AuInO2 (R-3m) by r2SCAN (remark: doubtful: it includes the strain energy of another functional's geometry) -> formation enthalpy -1.19 eV atom⁻¹
Ga3GeNi4 (R3) by MACE-MPA-0 (machine-learned potential) -> lowest zone-center optical phonon frequency (negative if imaginary) 108.5 cm-1
Ag2CdS2SeSnTe (Cm), under uniaxial strain of +1.2% in the [010] direction by PBEsol -> average volume per atom 26.7 Å³ per atom
Cr3O8Zn3 (R-3m) by r2SCAN -> formation enthalpy -2.07 eV atom⁻¹
Al4Fe3Mn2 (P-3m1) by MACE-MPA-0 (machine-learned potential) -> compression modulus 129 GPa
Ag3Al3Co2 (P4/mmm), at 5 GPa by PBEsol -> volumetric strain -3.344 %
C14H12CoN2O10 (P-1), at 2 GPa by LDA -> maximum local spin moment 2.552 Bohr magnetons
AuPbY (P6_3/mmc) by HSE06 -> c33 85.35 GPa, c44 33.81 GPa, Poisson's ratio from the Hill-averaged bulk and shear moduli 0.303, longitudinal wave velocity of the polycrystalline aggregate 3.274 km/s, speed of sound (shear waves, polycrystal) 1.740 km/s, θD from elastic constants 199.3 K
CuIr3Pd2 (P-3m1), at 3 GPa by vdW-DF-C09 -> density of electronic states g(E) within roughly 0.2 eV on either side of the Fermi level 1.330 states/eV per atom
C18H16S2 (P2_1/c), at 1.5 GPa by HSEsol -> theoretical minimum direct band gap 3.368 eV
AgGaO8Se2 (C2/m), under uniaxial strain of +1.2% in the [001] direction by PBEsol -> strain energy per atom 0.047 meV atom⁻¹, uniaxial stress σ (positive in tension) 0.420 GPa
CoIn4 (Im-3m) by PET-OMat-S (machine-learned potential) -> formation enthalpy 0.04 eV atom⁻¹